Simulation summary

According to HSE06 on r2SCAN+rVV10 geometries, a 4-monolayer MoS<sub>2</sub> film with an AbA BaB AcA CaC layer arrangement (sites lettered from the bottom, anions in capitals) (remark: not checked against measurements) has a valence-band maximum (VBM) at Γ vs. vacuum above the slab of -5.806 eV, a layer-resolved VBM weight (layer 1, numbered bottom to top) of 7 %, a layer-resolved VBM weight (layer 2, numbered bottom to top) of 34 %, a layer-resolved VBM weight (layer 3, numbered bottom to top) of 46 %, a layer-resolved VBM weight (layer 4, numbered bottom to top) of 13 % and a K-valley conduction band edge E<sub>c</sub> relative to the vacuum level on the upper side of -4.266 eV.

At the rev-vdW-DF2 with spin-orbit coupling level, a 4-layer WS<sub>2</sub> slab with the stacking sequence AbA BcB CbC AcA (sites lettered from the bottom, anions in capitals) (remark: not checked against measurements) shows a valence-band maximum (VBM) at Γ vs. vacuum above the slab of -5.331 eV, a layer-resolved VBM weight (layer 1, numbered bottom to top) of 9 %, a layer-resolved VBM weight (layer 2, numbered bottom to top) of 41 %, a layer-resolved VBM weight (layer 3, numbered bottom to top) of 41 %, a layer-resolved VBM weight (layer 4, numbered bottom to top) of 9 % and an energy of the conduction band bottom at 0.53 of the Γ-to-K line with the top-side vacuum level set to zero of -4.290 eV.

At the DFT (LDA) level, an 8-layer stack of BN in Ab Bc Ca Ab Bc Ca Ab Bc stacking (sites lettered from the bottom, anions in capitals) (remark: not checked against measurements) shows a valence band maximum with respect to the top-surface vacuum level of -5.100 eV and an energy of the conduction band bottom with the top-side vacuum level set to zero of -1.809 eV.

According to rev-vdW-DF2 with spin-orbit coupling, an 8-layer stack of WSe2 in AbA BcB CaC AbA BcB CaC AbA BcB stacking (sites lettered from the bottom, anions in capitals) (remark: not checked against measurements) has an E<sub>VBM</sub>(K) − E<sub>vac</sub> (top side) of -5.085 eV, a layer-resolved VBM weight (layer 1, numbered bottom to top) of 0.00 %, a layer-resolved VBM weight (layer 2, numbered bottom to top) of 0.00 %, a layer-resolved VBM weight (layer 3, numbered bottom to top) of 0.00 %, a layer-resolved VBM weight (layer 4, numbered bottom to top) of 0.00 % and a layer-resolved VBM weight (layer 5, numbered bottom to top) of 0.00 %.